Calculations on CsPt4Cd2In5 (P4/nmm) with r2SCAN+rVV10 (remark: with spin-orbit coupling) yield an energy above competing phases of 44 meV/atom. Calculations on Nb20Co3Pt6Al (P2/m) with r²SCAN yield an energy above competing phases of 33 meV/atom and a states at Fermi level of 0.83 per eV per atom. With r2SCAN+rVV10, we obtain for PbWTe3 (P-1) an energy above competing phases of 34 meV/atom and a states at Fermi level of 0.11 per eV per atom. Calculations on AgHgVO4 (Pnma) with r²SCAN (remark: with spin-orbit coupling) yield an energy above competing phases of 22 meV/atom. Calculations on B3ON2F (P21/c) with r2SCAN+rVV10 yield an energy above competing phases of 25 meV/atom. Calculations on SrTh3Sb2 (P4/nmm) with r2SCAN+rVV10 (remark: with spin-orbit coupling) yield an energy above competing phases of 32 meV/atom. With r2SCAN+rVV10, we obtain for CuBe4BTe6 (C222) (remark: with spin-orbit coupling) an energy above competing phases of 72 meV/atom. Calculations on NiPd3 (P4/nmm) with r²SCAN yield an energy above competing phases of 27 meV/atom and a states at Fermi level of 1.06 per eV per atom.